| Compound | Symmetry | Case | Method | Remark | Result |
|---|---|---|---|---|---|
| Ta2WVS8 | P-6m2 | Nb substituting for Ta, 1 in 6 | HSE06+D3(BJ) | doubtful: it includes the strain energy of another functional's geometry | ΔE_sub 0.02 eV |
| Ba2La2CoTe2O12 | R-3, #148 | neutral fluorine at an interstitial site (F_i), 38-atom cell, from the pure elements | HSE | doubtful: it includes the strain energy of another functional's geometry | defect formation energy 0.98 eV |